First-principles data

## the reaction Al(CH3)2* → Al(CH3)* + CH3* on Al-terminated θ-CuAl2(001)
harmonic transition-state theory on optB88-vdW//rev-vdW-DF2 results
remark: the same calculation in rev-vdW-DF2 missed its lab check on barriers
log10 of the forward rate constant in s⁻¹ (200 °C): 12.2
log10 of the forward rate constant in s⁻¹ (300 °C): 12.3
log10 of the forward rate constant in s⁻¹ (400 °C): 12.4
log10 of the backward rate constant in s⁻¹ (300 °C, per site at unit coverages): 9.1

## bare Ru(0001), C atom (bonded to 3 H and N; one of 8 alike) of intact adsorbed Ti(NMe2)4, coverage 0.99 per nm²
r²SCAN ΔSCF on r²SCAN+rVV10 geometries results
remark: its lab check passed, but had no case like this
core-level C 1s binding energy (from the Fermi level, calibrated to one measured line): 285.44 eV

## gas-phase DI channel e⁻ + GaHCl₂ → 2e⁻ + GaCl₂⁺ + H
ωB97M-V//ωB97X-D3(BJ) results
remark: not checked against measurements
thermochemical threshold energy at 0 K: 11.40 eV

## a rearranged form of amorphous InGaZnO4 with OH, after adsorbing 5.2 HF per nm², 1.16 nm² cell
r²SCAN+rVV10 results
remark: a rebuilt layer, which a real surface needn't reach; from a provisional projection; one patch of a glass that a learned potential made
mean H-O ICOHP (added H bonded to 1 O): -8.81 eV
mean H-O bond order ICOBI (added H bonded to 1 O): 0.69

## C5H4Me adsorbate layer on the (211) facet of Ir, surface cell area 1.82 nm²
rev-vdW-DF2 results
work function (2.2 per nm²): 3.85 eV
mean Bader charge per adsorbate (2.2 per nm²): -0.20 e
work function (2.7 per nm²): 3.67 eV
mean Bader charge per adsorbate (2.7 per nm²): -0.23 e
work function (3.3 per nm²): 3.65 eV
mean Bader charge per adsorbate (3.3 per nm²): -0.27 e

## (2×1)-O/Mo(110) with 1/2 ML of O at 3-fold sites, reaction TiCl4 → TiCl3* + Cl* (dissociative adsorption), 1.12 nm² surface cell
r²SCAN+rVV10 results
remark: the saddle covers only a later part of the step
Ti-Cl distance at the transition state (a bond that the reaction breaks): 3.09 Å
lower bound on the transition state's imaginary frequency: 25 cm-1

## 1H-MoTe₂ monolayer, free-standing, with one top-side Te point vacancy and one Pt atom, as adsorbed, incident from above, supercell with 62 atoms in the sheet
HSE06+rVV10 on r²SCAN+rVV10 geometries results
highest filled level relative to the vacuum (on the atom's side): -5.28 eV
lowest empty level relative to the vacuum (on the atom's side): -3.98 eV

## rock salt-type Al₀.₇₅Sc₀.₂₅N:La (2.08% of cations), fully relaxed, single Al₃₅Sc₁₂LaN₄₈ SQS
r²SCAN+rVV10 results
effective coordination number of N: 5.6
mean bond length of N: 2.082 Å

## hydroxylated α-Al2O3(0001), with 15.3 bridging OH per nm², surface Al atom (bonded to 5 O; 1.4 Å below the adsorbate-free surface's top heavy atom) beside intact adsorbed AlMe, coverage 0.73 per nm²
r²SCAN+rVV10 results
remark: at best metastable, as a reacted form is lower; a bond of the surface opens
shortest bond length Al-O: 1.81 Å
longest bond length Al-O: 1.92 Å

## amorphous phase of In-Ga-Zn-O with 1:1:4 cation stoichiometry, O atom (bonded to 1 In and 3 Zn; 3.84 Å from the defect) at an O vacancy holding one H (charge +1; as H on metal; the missing O was bonded to 1 In and 3 Zn; nearest metals Zn at 1.9 Å, Zn at 1.9 Å, Zn at 1.9 Å, In at 2.4 Å and Zn at 3.4 Å)
r2SCAN results
remark: not checked against measurements; a learned potential made the glass; without the cell's charged background, about 0.2 eV higher per unit of positive charge; with the core hole its sign may differ
initial-state O 1s binding-energy shift (relative to its element's mean in the defect-free film): -0.27 eV
initial-state O 1s binding-energy shift (relative to the same atom without the defect): -0.07 eV

## third transition state in the aqueous cleavage of the Zr-O bond of Zr(OH)3-OSi(OH)3 (a cluster model of a silicate of Zr) by HCl, 3 further explicit waters, etchant at 1 mol/L, its parts already together, a path on which the metal first binds the new group; at this point: Zr-O breaks
ωB97M-V/SMD//B3LYP-D4 results
remark: the vibrations don't confirm a saddle
Zr-O Wiberg bond order (bond to the leaving group): 0.04
intrinsic atomic orbital charge on the central Zr: 1.71 e
intrinsic atomic orbital charge on the leaving O: -0.93 e

## titanium(III) nitride (TiN) (space group Fm3̄m), diffusion of interstitial He
r2SCAN results
remark: not checked against measurements
migration barrier for diffusion in three dimensions (without zero-point energy): 0.81 eV
migration barrier for diffusion in three dimensions (with zero-point energy): 0.78 eV

## amorphous In-Ga-Zn oxide (In:Ga:Zn = 1:2:1), O atom (bonded to 1 Ga and 3 Zn; 2.70 Å from the defect) at interstitial H (charge -1; as a hydroxyl; nearest metals Zn at 2.3 Å, Zn at 2.4 Å, Ga at 2.5 Å, In at 2.7 Å and In at 3.0 Å)
r2SCAN results
remark: not checked against measurements; a learned potential made the glass; metals trap two of the electrons, and in HSE06 such forms are almost never as stable as charge +1; without the cell's charged background, about 0.2 eV higher per unit of positive charge; with the core hole its sign may differ
initial-state O 1s binding-energy shift (relative to its element's mean in the defect-free film): 0.37 eV
initial-state O 1s binding-energy shift (relative to the same atom without the defect): -0.09 eV

## InF3(01-12), reaction In* + 3 F* + 2 CO(g) → In vacancy + InF3(CO)2(g) at a top In atom (originally bonded to 6 F), 1.17 nm² cell
r²SCAN+rVV10 results
remark: not checked against measurements
overall reaction energy per atom removed: 4.06 eV

## niobium monoarsenide (NbAs) (space group I4₁md), freestanding 1.77 nm (001) film, 12-atomic-layer asymmetric slab, ordered O adsorption on the Nb-terminated top side at 8.3 × 10¹⁴ atoms/cm², 300 K, conduction along the high-conductance in-plane <100> axis
r2SCAN results
remark: not checked against measurements
ballistic conductance per width (Fermi level shifted by -0.2 eV): 6.56 G₀/nm
ballistic conductance per width (Fermi level shifted by -0.1 eV): 6.12 G₀/nm
ballistic conductance per width (Fermi level shifted by +0.1 eV): 4.81 G₀/nm
ballistic conductance per width (Fermi level shifted by +0.2 eV): 4.90 G₀/nm

## amorphous InZnO_x (In/Zn = 1/3), Zn atom (bonded to 4 O; 2.38 Å from the defect) at interstitial H (charge -1; as a hydroxyl; nearest metals Zn at 2.2 Å, Zn at 2.4 Å, Zn at 2.4 Å, In at 2.6 Å and Zn at 2.7 Å)
LAK on r²SCAN geometries results
remark: such values missed their lab check; a learned potential made the glass; it may ionize in a larger cell; metals trap two of the electrons, and in HSE06 such forms are almost never as stable as charge +1; includes a lasting rearrangement of the glass
quadrupole coupling C_Q of ⁶⁷Zn: 16.3 MHz